C2H6* → 2 CH3* on Ir(100) | harmonic transition-state theory on optB88-vdW//rev-vdW-DF2 (remark: the same calculation in rev-vdW-DF2 missed its lab check on barriers; only an estimate, as no saddle converged) | log10 of the forward rate constant in s⁻¹ (200 °C): -3.5 | log10 of the forward rate constant in s⁻¹ (300 °C): -0.8 | log10 of the forward rate constant in s⁻¹ (400 °C): 1.1 | log10 of the backward rate constant in s⁻¹ (300 °C, per site at unit coverages): -0.5 | log10 of the reaction probability per collision from the gas (300 °C): -11.9